## Cr9 Li2 Si16 in C2, middle pair
GAM results
remark: doubtful: the moment doesn't fit the electron count, so bands are partly filled on this k-mesh
computed gap between filled and empty levels: 0.000 eV

## As4 B1 Ga1 In2 in Pm
r2SCAN results
computed gap between filled and empty levels: 0.000 eV

## CuAu-ordered CuInS2 in P-4m2, Zn at the In position, 10% Zn-doped
LDA results
computed gap between filled and empty levels: 0.000 eV

## Nb8AsP7 in P1, neutral P-on-Nb antisite (site 5 of 5), 32-atom cell
HLE17 results
computed gap between filled and empty levels: 0.000 eV

## F5 Ga1 Ti1 in C2/c
HSE06 results
computed gap between filled and empty levels: 2.611 eV

## Au1 I4 Na1 O12 in P1, Ti at the I position (site 2 of 4), 1-in-8 replacement
PBEsol results
computed gap between filled and empty levels: 0.253 eV

## h-LiMnBO3, Pb at the Li position, 1-in-6 replacement
HSE06 results
remark: not the ground state
computed gap between filled and empty levels: 1.526 eV
net spin moment of the cell: 29 μB
largest spin moment on one atom: 4.372 μB

## Al5 As4 In1 Sb2 in P3m1
revM11 results
computed gap between filled and empty levels: 4.565 eV